{"formula": "tetragonal Se2Ti3", "sg": "I4/mmm", "case": "substitutional chlorine impurity at the selenium site, 1 in 10", "xc": "rVV10", "substitution energy E_sub [eV]": -0.12}
{"formula": "RuV", "case": "film with its surfaces parallel to the (110) planes, about 13 Å thick, with Cu for the outermost Ru", "xc": "DFT (r2SCAN)", "remark": "doubtful", "vacuum work function [eV]": 4.40}